First-principles data

amorphous-phase InGaZnO4, O atom (bonded to 2 In and 1 Ga at 1.82 to 2.19 Å), sample 8, generated by quenching, no defect introduced / LAK on r2SCAN geometries (remark: such values missed their lab check; a learned potential made the glass) / ¹⁷O NMR quadrupolar coupling parameter C_Q 4.50 MHz